Calculated properties

According to DD-r²SCAN, La on Al's site next to Zr on Al's site in α-Al2O3 (R-3c) (in its lowest form at each charge) (remark: the supercell may bias an open shell's anisotropy; not checked against measurements) has a minimum eigenvalue of the elastic dipole tensor P(q = -1), electron chemical potential at the VBM (positive for a defect that expands the host) of 40.6 eV, a middle principal elastic dipole moment at charge -1, Fermi level at VBM (sign convention: positive expands the crystal) of 62.8 eV and a most positive principal value of the elastic dipole tensor for charge state -1, Fermi level pinned at the VBM (positive for an expansive defect) of 73.6 eV.